Simulation summary

Si3Te4 (R-3m, No. 166) was studied in r2SCAN+SOC (remark: doubtful), where its electronic density of states near the Fermi level (within about 0.2 eV) equals 0.442 states/eV per atom. Within optB86b-vdW, RuCo2Ag (P3m1) (at 6 GPa) is found to have an electronic density of states near the Fermi level (within about 0.2 eV) of 0.928 states/eV per atom, a Fermi-surface average of v_F of 3.215 10⁵ m/s, a spin polarization around the Fermi energy of -3.64 % and a maximum site-projected spin moment of 1.642 μ_B. hexagonal Sb2Te (P-3m1, No. 164) (+1.5% biaxial strain in (10-10), no Poisson relaxation) was studied in vdW-DF-cx, where its electronic density of states near the Fermi level (within about 0.2 eV) equals 0.070 states/eV per atom, its E_strain equals 4.283 meV per atom and its avg. in-plane stress (+ = tension) equals 1.387 GPa. Within r2SCAN-L, W6SiAs (Pm-3, No. 200) is found to have an electronic density of states near the Fermi level (within about 0.2 eV) of 0.503 states/eV per atom. Within r2SCAN+rVV10, AlCuAgIr (F-43m, No. 216) is found to have an electronic density of states near the Fermi level (within about 0.2 eV) of 0.335 states/eV per atom and a Fermi-surface average of v_F of 7.856 10⁵ m/s. Within DFT-r2SCAN, Al4Se3Po2 (C2/m) is found to have an electronic density of states near the Fermi level (within about 0.2 eV) of 0.262 states/eV per atom. Within DFT-r2SCAN, VYOSe2 (C2/m, No. 12) (at 2.5 gigapascals) is found to have an electronic density of states near the Fermi level (within about 0.2 eV) of 0.097 states/eV per atom, a spin polarization around the Fermi energy of 79.59 % and a maximum site-projected spin moment of 1.921 μ_B. Within DFT (LDA), Al2Ga2NSb3 (R3m, No. 160) is found to have an electronic density of states near the Fermi level (within about 0.2 eV) of 0.184 states/eV per atom. Within DFT (LDA), GaMo2C MAX phase (P63/mmc, No. 194) (biaxial ε_∥ = -1%, (0001) plane) is found to have an electronic density of states near the Fermi level (within about 0.2 eV) of 0.527 states/eV per atom, an E_strain of 1.870 meV per atom and an avg. in-plane stress (+ = tension) of -2.422 GPa. Within rSCAN, TiVCN (I41md, No. 109) is found to have an electronic density of states near the Fermi level (within about 0.2 eV) of 0.490 states/eV per atom. Within DFT-HSE06, NiFe2Mn2 (I4mm, No. 107) (+1% strain applied along the [001] axis) is found to have an electronic density of states near the Fermi level (within about 0.2 eV) of 0.397 states/eV per atom, a spin polarization around the Fermi energy of -38.47 %, a maximum site-projected spin moment of 4.244 μ_B and an axial stress under uniaxial loading (tensile positive) of 1.258 GPa. Within DFT-PBEsol, Hf2CoPdGe2 (P3m1) is found to have an electronic density of states near the Fermi level (within about 0.2 eV) of 0.483 states/eV per atom, an isotropic shear modulus μ (Hill approximation) of 66.41 GPa, an E_VRH of 175.5 GPa, an elastic constant C11 of 261.7 GPa, an elastic constant C12 of 160.7 GPa and an elastic constant C13 of 108.2 GPa. Ni4PdSc (F-43m, No. 216) (-1.5% strain applied along the [110] axis) was studied in DFT-HSE06, where its electronic density of states near the Fermi level (within about 0.2 eV) equals 0.745 states/eV per atom, its E_strain equals 1.736 meV per atom and its axial stress under uniaxial loading (tensile positive) equals -3.144 GPa. Within LAK, Ge (germanium) (P-62m, No. 189) is found to have an electronic density of states near the Fermi level (within about 0.2 eV) of 0.459 states/eV per atom. Sr2CuO3 (distrontium copper trioxide) (Immm, No. 71) (biaxial ε_∥ = -1.2%, (001) plane) was studied in DFT-r2SCAN, where its electronic density of states near the Fermi level (within about 0.2 eV) equals 0.117 states/eV per atom, its E_strain equals 2.619 meV per atom and its avg. in-plane stress (+ = tension) equals -2.479 GPa. Within rSCAN, ZrSc3 (P4/mmm, No. 123) is found to have an electronic density of states near the Fermi level (within about 0.2 eV) of 1.481 states/eV per atom and a Fermi-surface average of v_F of 2.344 10⁵ m/s.